Calculated properties

Within DFT-r2SCAN, cubic Mg3MnS4 [P-43m, cubic] is found to have a spacing between the uppermost valence band and the next one of like spin of 0.00 eV.
monoclinic Cs2MnNp2Se6 [C2/m, monoclinic] was studied in r2SCAN+rVV10, where its spacing between the uppermost valence band and the next one of like spin equals 0.06 eV.